rev-vdW-DF2 gives the band of the rock of CH3 bonded to C (mixed with the rock of CH3 bonded to N; rock of CH2 bonded to C and N; the highest in wavenumber of 4 such; one mode per cell) at the reacting site after the step Hf(NEtMe)4 → Hf(NEtMe)3* + NEtMe* on clean p(2×2)-reconstructed Si(100) surface with asymmetric dimers (slab model with a cell area of 1.2 nm²) (remark: the product may have lower forms) a harmonic vibrational frequency of 1191 cm^-1.
rev-vdW-DF2 predicts that the band of the Si-O stretch of OH bonded to Si (mixed with the motion of the slab's own bonds; 2 modes per cell) at the reacting site after the step O-H* + O-SiMe2(NMe2)* → (O)2SiMe2* + HNMe2 (earlier: SiMe2(NMe2)2 binds at O-H and loses NMe2 as HNMe2) on amorphous SiO<sub>2</sub> surface with 4.1 OH groups per nm² (slab model with a cell area of 1.5 nm²) (remark: such values missed their lab check in r2SCAN+rVV10; one small patch, and a learned potential made the glass; the product may have lower forms) has a harmonic band position averaged over modes with intensities as weights of 954 cm^-1.